Simulation summary

SrCaAuP (F-43m) was studied in BEEF-vdW, where its hole mass (harmonic mean over directions) equals 0.177 m_e, its shear modulus (Hill average) equals 22.17 GPa, its Young's modulus (Hill average) equals 57.13 GPa, its elastic constant C11 equals 108.4 GPa and its elastic constant C12 equals 13.32 GPa.

Cs3SbF6 (R3) was studied in PBEsol+D3 (remark: doubtful), where its hole mass (harmonic mean over directions) equals 3.810 m_e.

W2Te3Se (Cm) was studied in r2SCAN+rVV10 (remark: doubtful), where its hole mass (harmonic mean over directions) equals 1.167 m_e.

Within DFT-PBEsol, BaSrTe2 (R3m) is found to have a hole mass (harmonic mean over directions) of 0.339 m_e, a shear modulus (Hill average) of 17.49 GPa, a Young's modulus (Hill average) of 44.60 GPa, an elastic constant C11 of 50.35 GPa and an elastic constant C12 of 23.08 GPa.

SrCaS2O8 (P-3m1) was studied in r2SCAN+rVV10, where its hole mass (harmonic mean over directions) equals 2.736 m_e.

FrKBr2 (R-3m) was studied in vdW-DF2, where its hole mass (harmonic mean over directions) equals 1.330 m_e.

Within DFT-r2SCAN, MgBe2HgTe4 (P-42m) is found to have a hole mass (harmonic mean over directions) of 0.259 m_e and a highest zone-centre vibration of the computed cell of 444.3 cm⁻¹.

Within r2SCAN+D4, Rb2SeCl4I2 (I4/mmm) (remark: doubtful) is found to have a hole mass (harmonic mean over directions) of 1.790 m_e.

GaBiSSe3 (P1) was studied in DFT-r2SCAN, where its hole mass (harmonic mean over directions) equals 0.571 m_e.

Within DFT-r2SCAN, SrPbF4 (R-3m) is found to have a hole mass (harmonic mean over directions) of 4.573 m_e.

NaLiSe (F-43m) was studied in TASK (remark: doubtful), where its hole mass (harmonic mean over directions) equals 0.995 m_e.

BaSF6 (C2) was studied in WC (remark: doubtful), where its hole mass (harmonic mean over directions) equals 4.627 m_e.